{"formula": "4H-SiC", "sg": "P6_3mc, #186", "case": "Ir_i, 4H polytype, charge 0, spin 1/2, about C1 symmetry, nucleus: Si with 4 C at 1.77 to 1.89 Å, 1.77 Å from the atom with the most spin", "xc": "HSE06 hybrid DFT", "integrated spin magnetization in the atom's Voronoi volume [electrons]": 0.029, "site-projected net spin of s character (PAW sphere) [electrons]": 0.002, "PAW-sphere p spin population of the atom [electrons]": 0.003, "integrated d spin density inside the atomic PAW sphere [electrons]": 0.010}
{"formula": "ferroelectric orthorhombic HfO2", "case": "Al_Hf–Al_Hf pair, charge -1, spin 1/2, about C1 symmetry, nucleus: Hf with 7 O at 2.05 to 2.33 Å, 3.48 Å from the atom with the most spin", "xc": "HSE06 hybrid DFT", "remark": "this charge is never the stable one; the electron may be partly the host's own", "integrated spin magnetization in the atom's Voronoi volume [electrons]": -0.001, "integrated d spin density inside the atomic PAW sphere [electrons]": -0.001}
{"formula": "diamond cubic Si", "sg": "Fd-3m", "case": "Te on Si's site next to interstitial F, charge 0, spin 1/2, about C3v symmetry, nucleus: Si with 1 F at 1.72 Å, 3 Si at 2.36 Å and 1 Te at 2.90 Å, 4.5 Å from the atom with the most spin", "xc": "HSE06 hybrid DFT", "remark": "the cell is far too small for this state; sensitive to the k-mesh", "integrated spin magnetization in the atom's Voronoi volume [electrons]": 0.005, "site-projected net spin of s character (PAW sphere) [electrons]": 0.003}